La2Ni9Si [Cmmm], Gd substituting for La, 1 in 6 / PET-OMat-S (machine-learned potential) / ΔE_sub: -0.08 eV
VCu2 [P6/mmm, No. 191], (10-10) face, d_slab = 7.2 Å / DFT (r2SCAN) / DOS within ~0.2 eV of E_F: 0.928 states/eV per atom
Co3Si [P6_3/mmc, No. 194], Mg substituting for Si, substituted fraction x = 1/6 / SevenNet-l3i5 (machine-learned potential) / ΔE_sub: 2.05 eV
Zr2Rh3Si [R-3m, No. 166], As substituting for Si, substituted fraction x = 1/4 / DFT (r2SCAN) / DOS within ~0.4 eV of E_F: 0.655 states/eV per atom
ordered MgTe0.25Se0.75 [Pm-3m, No. 221] / DFT (PBEsol) / strong-absorption edge at α = 10 × 10⁴ cm⁻¹: 3.161 eV / optical reflectance for 589 nm light: 26.05 % / refractive index at 589 nm: 3.085 / extinction coefficient at 589 nm: 0.027 / refractive index at 193 nm: 2.102 / extinction coefficient at 193 nm: 2.586
Cs2RbScF6, (110) film, ~13 Å thick, indexed on the ordered crystal's axes, outermost F replaced by Cl / hybrid DFT (HSE06) / computed minimum direct energy gap: 4.651 eV
Ti3VCN3 [R3m, No. 160], (11-20) face, d_slab = 7.4 Å / HSEsol / electron work function: 3.39 eV
La4YSe5 [I4/mmm, No. 139], Te substituting for Se (next to 6 La), substituted fraction x = 1/25 / MACE-MPA-0 (machine-learned potential) / ΔE_sub: 1.03 eV
TiNiSb [F-43m], (110) surface, 12.5 Å film / DFT (PBEsol) / DOS within ~0.2 eV of E_F: 0.706 states/eV per atom
TaCo2Al [Fm-3m, No. 225], (110) face, d_slab = 6.2 Å / DFT (PBEsol) / DOS within ~0.2 eV of E_F: 0.806 states/eV per atom / largest on-site spin moment: 0.037 Bohr magnetons
Y2ZnAl [Amm2], neutral Zn-on-Al antisite, 24-atom cell / DFT (r2SCAN) / DOS within ~0.4 eV of E_F: 0.912 states/eV per atom
Ta4W2Mo3 [P-3m1, No. 164] / DFT (PBEsol) / E_f: -0.15 eV atom⁻¹
PtTe [R-3m, No. 166], Zn substituting for Pt, substituted fraction x = 1/14 / DFT (LDA) (remark: doubtful: it includes the strain energy of another functional's geometry) / ΔE_sub: 0.70 eV
zinc-blende aluminium phosphide [F-43m, No. 216] / DFT (r2SCAN) / a-axis lattice constant: 16.44 Å; vs expt.: a = 5.46 Å (cubic)
Zr5Te4 [I4/m, No. 87] / DFT (LDA) / DOS within ~0.4 eV of E_F: 0.688 states/eV per atom
W2Rh3Zn [P4/mmm, No. 123], (110) face, d_slab = 5.9 Å / HSEsol / DOS within ~0.2 eV of E_F: 0.523 states/eV per atom
Au5Cu3 [P4/mmm, No. 123], (110) face, d_slab = 10.0 Å / r2SCAN+SOC / DOS within ~0.2 eV of E_F: 0.276 states/eV per atom
ScAuOSe [P2_1, No. 4], neutral Sc vacancy (site 2 of 2), 32-atom simulation cell, with respect to the elemental phases / DFT (PBEsol) / defect formation enthalpy ΔH_f: 6.36 eV
ordered PdTe1.5Se0.5 [P2_1, No. 4], neutral native Te interstitial, 24-atom simulation cell, with respect to the elemental phases / vdW-DF3-opt2 (remark: doubtful: it includes the strain energy of another functional's geometry) / defect formation enthalpy ΔH_f: 2.68 eV
Ba2TbNbO6 [I4/m, No. 87], (100) face, d_slab = 5.9 Å / DFT (PBEsol) / largest on-site spin moment: 5.708 Bohr magnetons
Rh3Ga5 [P-1, No. 2], Al substituting for Ga (site 2 of 5), substituted fraction x = 1/20 / r2SCAN+rVV10 / ΔE_sub: -0.47 eV
Ca2LaAg2Ge2 [R-3m, No. 166] / DFT (PBEsol) / DOS within ~0.2 eV of E_F: 0.383 states/eV per atom / Voigt–Reuss–Hill shear modulus: 35.04 GPa / polycrystalline Young's modulus (Hill): 84.54 GPa / elastic stiffness constant C11: 133.2 GPa / elastic stiffness constant C12: 43.48 GPa / elastic stiffness constant C13: 26.36 GPa
Pd3Ni3GeSi2 [P-62m, No. 189] / OFR2 / DOS within ~0.4 eV of E_F: 0.301 states/eV per atom
Sc3Co2Ga [P4/mmm], neutral Sc-on-Ga antisite, 24-atom cell / DFT (PBEsol) / avg. 1NN radial relaxation around the defect (+ outward, − inward): 0.037 Å / maximum change in position of a host atom: 0.083 Å
RhPtCu2 [R3m, No. 160], (11-20) face, d_slab = 4.0 Å / HSE12 (remark: doubtful) / electron work function: 4.56 eV
In2Al [Fddd], (010) surface, 9.7 Å film / HISS (remark: doubtful: it includes the strain energy of another functional's geometry) / surface energy σ: 0.53 J/m2
hexagonal perovskite Ba5Nb4O15, Bi substituting for Nb (6-fold site), substituted fraction x = 1/4 / DFT (r2SCAN) / a-axis lattice constant: 5.858 Å / unit-cell edge length c: 11.91 Å / mean dopant–neighbour distance over the 6 closest atoms: 2.103 Å / per-atom volume change ΔV/V_0: 2.384 %
HfPo [P6_3/mmc, No. 194] / r2SCAN+D3(BJ) / DOS within ~0.4 eV of E_F: 0.407 states/eV per atom
Ni3ZnAl2 [P4/mmm, No. 123], Cu substituting for Al, substituted fraction x = 1/8 / PET-OMat-S (machine-learned potential) / ΔE_sub: 1.19 eV
Co8LiZn3Ge4 [I4/mmm] / PET-OMat-S (machine-learned potential) / K_0: 149 GPa
RuIrO4 [I4_1md, No. 109], (110) face, d_slab = 11.2 Å / DFT (PBEsol) / surface energy σ: 2.03 J/m2
HfSn2S3Se3, Pb substituting for Sn (next to 4 S and 2 Se) in a sheet, x_Pb = 25% / hybrid DFT (HSE06) / vertical height h between the lowest and highest atoms: 3.080 Å / mean dopant–neighbour distance over the 6 closest atoms: 2.710 Å / areal strain based on area per atom: 1.244 %